Within r²SCAN+rVV10, monoclinic K1 S4 Si1 Y1 (P2$_1$, no. 4) is found to have a bulk modulus B of 30 GPa.

hexagonal Ag1 Au1 O4 Y2 (P-6m2, no. 187) was studied in r²SCAN, where its bulk modulus B equals 120 GPa.

monoclinic Ag2 Bi1 Cu4 O8 (P2/m, no. 10) was studied in r²SCAN, where its bulk modulus B equals 92 GPa.

Within GGA-PBEsol, orthorhombic Li1 N4 Ti1 V2 (Cmmm, no. 65) is found to have a bulk modulus B of 266 GPa.

Within GGA-PBEsol, tetragonal Ir3 Si1 (I4/mcm, no. 140) is found to have a bulk modulus B of 329 GPa.

Within r²SCAN, hexagonal Co3 Ta2 V1 (P6$_3$/mmc, no. 194) is found to have a bulk modulus B of 258 GPa.

Within GGA-PBEsol, hexagonal As1 C3 Nb2 Ti2 (P6$_3$/mmc, no. 194) is found to have a bulk modulus B of 237 GPa.

orthorhombic Be1 Se2 Zn1 (Pmc2$_1$, no. 26) was studied in r²SCAN, where its bulk modulus B equals 71 GPa.

Within r²SCAN, CdGaON (Pca21) is found to have a bulk modulus B of 148 GPa.

alpha′-tetraphosphorus triselenide (Pnma, no. 62) was studied in r²SCAN+rVV10, where its bulk modulus B equals 11 GPa.

Within r²SCAN+rVV10, orthorhombic Ba1 S4 Y2 (Pnma, no. 62) is found to have a bulk modulus B of 66 GPa.

monoclinic N4 Si4 Zn1 (P2$_1$/c, no. 14) was studied in r²SCAN, where its bulk modulus B equals 87 GPa.

Ni7AlP (Pmmm) was studied in DFT-LDA, where its bulk modulus B equals 232 GPa.

Within r²SCAN+U, LiCrV4O12 (C2/c) is found to have a bulk modulus B of 92 GPa.

Within r²SCAN, CaZnSiO4 (Pnma) is found to have a bulk modulus B of 115 GPa.

CsGaSe$_2$-mC16 was studied in r²SCAN+rVV10, where its bulk modulus B equals 17 GPa.

Within r²SCAN, CaHf4N6 (P2/m) is found to have a bulk modulus B of 158 GPa.

Within r²SCAN, triclinic Ca3 Cd1 Mg1 O5 (P1, no. 1) is found to have a bulk modulus B of 128 GPa.

Within r²SCAN, monoclinic Gd1 La3 O24 W6 (C2, no. 5) is found to have a bulk modulus B of 68 GPa.

Within r²SCAN, hexagonal Co9 Fe3 Nb2 P7 (P-6, no. 174) is found to have a bulk modulus B of 239 GPa.

orthorhombic Ba2 Ga1 N4 V1 (Cmc2$_1$, no. 36) was studied in r²SCAN, where its bulk modulus B equals 90 GPa.

rhombohedral Al7 Hf2 Ta4 (R-3m, no. 166) was studied in r²SCAN, where its bulk modulus B equals 152 GPa.

Y3PON4 (I4/mcm) was studied in r²SCAN, where its bulk modulus B equals 186 GPa.

Within r²SCAN+rVV10, cubic Cs1 F3 Ga1 (Fm-3m, no. 225) is found to have a bulk modulus B of 47 GPa.